Calculated properties

HISS+SOC predicts that a TaW3(010) slab (Immm) (9.0 Å thick) has a computed VBM–CBM gap of 0.00 eV.
DFT (r2SCAN) gives a Se_{i}× center in LiHSe (Cc) (72-atom supercell, elemental reference states) a formation energy of 0.91 eV.
r²SCAN+rVV10 gives BeZn2Te3 (Imm2) (remark: doubtful: it includes the strain energy of another functional's geometry) a formation energy of -0.50 eV per atom.
hybrid DFT (HSE06) predicts that a Pt2Te(0001) slab (P63/mmc) (8.7 Å thick) has a computed VBM–CBM gap of 0.00 eV.
DFT (PBEsol) predicts that a CaIrIn2(001) slab (Cmcm) (8.0 Å thick) has a specific surface energy of 1.09 J/m2.
vdW-DF2 gives NiCuSn2 (Pmma) a mean density of states in a window of roughly ±0.4 eV centred on E_F of 0.485 states/eV per atom.
HISS+SOC gives the (11-20) surface of BiInO3 (R3c) (8.8 Å film) an ionization energy of 7.30 eV.
DFT (r2SCAN) gives a Si5C3(11-20) slab (P3m1) (6.3 Å thick) an ionization energy of 4.79 eV.
HSE12s predicts that Ta2Nb3Te4 (Cm) has a computed VBM–CBM gap of 0.00 eV.
rMGGAC predicts that CoIr3 (Pm-3m) has a mean density of states in a window of roughly ±0.4 eV centred on E_F of 1.374 states/eV per atom.
hybrid DFT (HSE06) gives a Ba2GeO2S2(010) slab (P21/m) (9.2 Å thick) an ionization energy of 6.40 eV.
TASK predicts that Ga substituting for Sn in La4SnSb2 (I-42d) (1 in 4) has a mean density of states in a window of roughly ±0.4 eV centred on E_F of 0.802 states/eV per atom.